Simulation summary

[r2SCAN+D4] Mg2Cd4HgSe7 (R3m), point defect P_{Se} (site 3 of 7), 1/28 substitution (remark: doubtful: the moment doesn't fit the electron count, so bands are partly filled on this k-mesh): net spin moment of the cell = 0.556 μB, largest spin moment on one atom = 0.113 μB
[GGA-PBEsol] ZnCrAlS4 (Imma), point defect Pb_{Al}, 1/4 substitution: net spin moment of the cell = 11 μB, largest spin moment on one atom = 2.609 μB
[r²SCAN] L12 NbRh3, point defect Pd_{Rh}, Pd doping level: 4.17%: density of states within about 0.4 eV of the Fermi level = 0.616 states/eV per atom
[r2SCAN+rVV10] Al2MnWO8 (Cmmm), neutral point defect V_{O} (next to 1 Al, 1 Mn and 1 W), 48-atom simulation cell: net spin moment of the cell = 12 μB, largest spin moment on one atom = 3.261 μB